Computed values

IrCoNiSi6 in No. 44 | SevenNet-l3i5 (machine-learned potential) | wavenumber of the lowest-lying optical phonon at the Brillouin zone centre (negative if imaginary) 84.09 cm^-1
HfWO5 in No. 107 | DFT (PBEsol) | wavenumber of the lowest-lying optical phonon at the Brillouin zone centre (negative if imaginary) -168.0 cm^-1